First-principles data

crystal & system & functional & remark & result \\
\hline
bare rutile SnO2(110) & ordered monolayer of the phosphonic acid C6H6F9O3P (R-PO(OH)2 → RPO3H* + H*, R = 1H,1H,2H,2H-perfluorohexyl, H* on a surface anion), 3.11 molecules per nm², 2 per cell & optB88-vdW on rev-vdW-DF2 geometries & this kind of calculation missed its lab check; sensitive to the slab's thickness; such changes were mostly too negative; a proton has passed between the heads, so the equation gives their average form & change in work function on coating (the step in the vacuum level, with no band bending) 0.13 eV \\
bare wurtzite ZnO(10-10) & ordered monolayer of the carboxylic acid C7HF5O2 (R-COOH → RCOO* + H*, R = pentafluorophenyl, H* on a surface anion), 2.98 molecules per nm², 1 per cell & BEEF-vdW on rev-vdW-DF2 geometries & this kind of calculation missed its lab check; such changes were mostly too negative & change in work function on coating (the step in the vacuum level, with no band bending) 0.17 eV \\
pristine (1̄11) facet of monoclinic-phase ZrO₂ & ordered monolayer of the carboxylic acid C7HF5O2 (R-COOH → RCOO* + H*, R = pentafluorophenyl, H* on a surface anion), grafting density 2.25 molecules/nm², 1 per simulation cell & optB88-vdW on rev-vdW-DF2 geometries & this kind of calculation missed its lab check; such changes were mostly too negative & change in work function on coating (the step in the vacuum level, with no band bending) -0.37 eV \\
bare Ni(111) surface & ordered monolayer of the thiol C11H24OS (R-SH → RS* + ½ H2, R = 11-hydroxyundecyl), grafting density 3.85 molecules/nm², 1 per simulation cell & rev-vdW-DF2 & this kind of calculation missed its lab check; such changes were mostly too negative & change in work function on coating -1.54 eV \\
bare WC(0001), ending in W & ordered monolayer of the carboxylic acid C19H38O2 (R-COOH → RCOO* + ½ H2, R = octadecyl), grafting density 3.9 molecules/nm², 2 per simulation cell & BEEF-vdW on rev-vdW-DF2 geometries & this kind of calculation missed its lab check; such changes were mostly too negative; a carboxylate has bent over, and binds through its carbon too & change in work function on coating -1.26 eV \\
bare Nb(110) surface & ordered monolayer of the thiol C12H26S (R-SH → RS* + ½ H2, R = dodecyl), grafting density 4.34 molecules/nm², 1 per simulation cell & optB88-vdW on rev-vdW-DF2 geometries & this kind of calculation missed its lab check; such changes were mostly too negative; noisy by about 0.05 eV & change in work function on coating -2.10 eV \\
bare Ir(111) surface & ordered monolayer of the amine C8H19N (R-NH2 → RNH2*, R = octyl), grafting density 5.24 molecules/nm², 1 per simulation cell & rev-vdW-DF2 & this kind of calculation missed its lab check; such changes were mostly too negative & change in work function on coating -3.67 eV \\
bare Co(0001) surface & ordered monolayer of the sulfonic acid C6H6O3S (R-SO3H → RSO3* + ½ H2, R = phenyl), grafting density 3.81 molecules/nm², 2 per simulation cell & rev-vdW-DF2 & this kind of calculation missed its lab check; such changes were mostly too negative & change in work function on coating -2.61 eV \\
bare Al(111) surface & ordered monolayer of the thiol C12H26S (R-SH → RS* + ½ H2, R = dodecyl), grafting density 3.63 molecules/nm², 1 per simulation cell & rev-vdW-DF2 & this kind of calculation missed its lab check; such changes were mostly too negative; a thicker slab binds a little more weakly & change in work function on coating -0.85 eV \\
bare Pd(111) surface & ordered monolayer of the amine C8H19N (R-NH2 → RNH2*, R = octyl), grafting density 3.81 molecules/nm², 1 per simulation cell & r²SCAN+rVV10 on rev-vdW-DF2 geometries & this kind of calculation missed its lab check; r2SCAN+rVV10's magnetism here may be an artefact; such changes were mostly too negative & change in work function on coating -2.74 eV \\
bare Ag(111) surface & ordered monolayer of the alkyne C12H5F17 (R-C≡CH → RCC* + ½ H2, R = 1H,1H,2H,2H-perfluorodecyl), grafting density 2.32 molecules/nm², 1 per simulation cell & r²SCAN+rVV10 on rev-vdW-DF2 geometries & this kind of calculation missed its lab check; such changes were mostly too negative & change in work function on coating 0.06 eV \\
bare rutile TiO₂(110) & ordered monolayer of the phosphonic acid C11H25O4P (R-PO(OH)2 → RPO3H* + H*, R = 11-hydroxyundecyl, H* on a surface anion), grafting density 2.61 molecules/nm², 1 per simulation cell & r²SCAN+rVV10 on rev-vdW-DF2 geometries & this kind of calculation missed its lab check; sensitive to the slab's thickness; such changes were mostly too negative & change in work function on coating (the step in the vacuum level, with no band bending) -0.42 eV \\